gallium mononitride, Na incorporated on the Ga sublattice, charge +1, spin 3/2, about C3v symmetry, nucleus: Ga with 4 N at 1.93 to 1.94 Å, 1.94 Å from the atom with the most spin, mean of 6 alike by r2SCAN on HSE06 geometries (remark: the isotropic part lacks core polarization; in a test radical the isotropic part was over 25% off the all-electron value) => A_iso(⁶⁹Ga) -33.3 MHz, b(⁶⁹Ga) (axial hf term, A∥ = a + 2b) 0.60 MHz